Computed values

At the rev-vdW-DF2 level, Mo3WTe8 (space group Imm2) (uniaxially strained by -2.25% along [100], zero transverse strain) shows a computed band gap of 0.68 eV.
According to revPBE+D3(BJ), Ge2Si5C5 (space group Cm) has a density of states within about 0.4 eV of the Fermi level of 0.282 states/eV per atom.
According to SevenNet-l3i5+D3(BJ) (machine-learned potential), FeZr2Se2S2 (space group Cm) ((001) plane strained biaxially by -0.5%) has a volume of 19.7 Å³ per atom.
According to PET-MAD-S 1.6 (machine-learned potential), SnGeO4 (space group P2_1/c) ((001) plane strained biaxially by +1%) has an energy relative to the unstrained cell of 2.322 meV/atom and a mean in-plane stress, positive in tension of 3.428 GPa.
According to MACE-MPA-0 (machine-learned potential), YSi2TaO8 (space group I-4) has a lowest optical phonon at the zone centre (negative if imaginary) of 154.7 cm⁻¹.
At the DFT-PBEsol level, SnGe2Se3 (space group P-3m1) (+3% biaxial strain in the (0001) plane) shows a strain normal to the (0001) plane of -2.743 %.
According to LDA+SOC, CsCl-type AlRu has a density of states within about 0.2 eV of the Fermi level of 0.777 states/eV per atom and a mean Fermi velocity of 5.572 10⁵ m/s.
At the DFT (LDA) level, SnCuNi2 (space group F-43m) (pressurized to 2 GPa) shows a density of states within about 0.2 eV of the Fermi level of 0.564 states/eV per atom and a mean Fermi velocity of 6.092 10⁵ m/s.